[PBEsol] Fr2Li3I4Br in C2/m: ω_max(Γ) of the simulation cell = 316.5 cm⁻¹, mixing enthalpy with respect to C2/m Fr₂Li₃I₅ and C2/m Fr₂Li₃Br₅ = -6.863 meV/atom, direction-averaged hole mass m_h (harmonic mean) = 0.976 m_e
[r2SCAN] Si5C in I-4m2: crystal density = 2.559 g/cm³, mean distance to the closest neighbouring atom = 2.168 Å, unit-cell parameter a = 3.581 Å, unit-cell parameter c = 15.43 Å, mean distance d_avg of the 4 nearest atoms from the Si site = 2.243 Å
[SevenNet-l3i5 (machine-learned potential)] Au₂Cu₃AgIn₂ in C222, #21: formation energy = -0.05 eV/atom
[rev-vdW-DF2] GeS₂ in P4₂/nmc, #137: theoretical minimum vertical band gap = 1.046 eV
[r2SCAN] Ag₂Ga₂S₃Te in C2, #5, (001) plane strained biaxially by -3%: lowest zone-center optical phonon frequency (negative if imaginary) = 12.52 cm⁻¹
[HSE06] AgCaCoH₆ in F-43m, #216: theoretical minimum vertical band gap = 4.412 eV
[PBEsol] Cd₂As₂O₇ in C2/c, #15 (remark: doubtful): direction-averaged hole mass m_h (harmonic mean) = 1.618 m_e
[HSE06] Sn₆Si₃Ge in R3m, #160, under 6 GPa: volume = 26.6 Å3/atom
[PBEsol] NbTaCo in Imma, #74: lowest zone-center optical phonon frequency (negative if imaginary) = -46.68 cm⁻¹
[HSE06] TiMo₃ in Immm, #71: density of states within about 0.2 eV of the Fermi energy = 0.498 states/eV per atom, average Fermi velocity = 5.692 10⁵ m/s
[rSCAN] NbTiC in P4/nmm, #129: density of states within about 0.2 eV of the Fermi energy = 0.620 states/eV per atom
[optB88-vdW] Sc₂Ni₂Ga in Immm, #71: density of states within about 0.2 eV of the Fermi energy = 0.709 states/eV per atom
[r2SCAN] SrGaSn₃ in I4mm, #107: density of states within about 0.2 eV of the Fermi energy = 0.363 states/eV per atom, Drude plasma energy ħω_p averaged over directions = 6.260 eV, Drude plasma frequency for light polarized in the basal plane = 7.549 eV, ħω_p,c = 1.893 eV, ⟨ρλ⟩ (orientational average) = 14.83 10⁻¹⁶ Ω m², in-plane ρ_0 × λ (⊥ c) = 10.45 10⁻¹⁶ Ω m²
[BEEF-vdW] Zn₃Si in Cmmm, #65, keeping the Cu₃Si lattice: density of states within about 0.2 eV of the Fermi energy = 0.295 states/eV per atom
[PET-OMAD-S (machine-learned potential)] Pb₃SiO₈ in Cmmm, #65: volume = 12.4 Å3/atom
[LDA] CuC₂N₃ in Cmcm, #63, (001) plane strained biaxially by -1%: theoretical band gap = 2.29 eV
[r2SCAN] SrCuH₃ in Cmc2₁, #36, under 5 GPa: unit-cell parameter a = 4.837 Å, lattice parameter b = 10.50 Å, unit-cell parameter c = 4.423 Å, crystal density = 4.559 g/cm³, mean distance to the closest neighbouring atom = 1.768 Å, minimum first-shell coordination distance d_min of H = 1.597 Å
[r2SCAN+D3(BJ)] Zn₂Si in Fm-3m, #225: volume = 16.2 Å3/atom
[SG4] Al₂AsSb in R3m, #160: lowest zone-center optical phonon frequency (negative if imaginary) = 52.67 cm⁻¹
[PBEsol] Nb₂Si in I4/mcm, #140: volume = 16.0 Å3/atom
[r2SCAN+SOC] Sn₃Si₄ in R-3m, #166: density of states within about 0.4 eV of the Fermi energy = 0.036 states/eV per atom
[rVV10] TaHfS3Se in P3m1, on the lattice of VHfS3Se (remark: without LO-TO splitting): highest-frequency Γ mode without LO–TO splitting = 342 cm⁻¹
[r2SCAN] PdNiBi in P-62m: crystal density = 11.67 g/cm³, mean distance to the closest neighbouring atom = 2.613 Å, unit-cell parameter a = 6.499 Å, unit-cell parameter c = 4.367 Å, mean distance d_avg of the 9 nearest atoms from the Bi site = 2.784 Å
[r2SCAN] Ga₄AlN₅ in I-4m2, #119, under 4 GPa (remark: without LO-TO splitting): highest-frequency Γ mode without LO–TO splitting = 800 cm⁻¹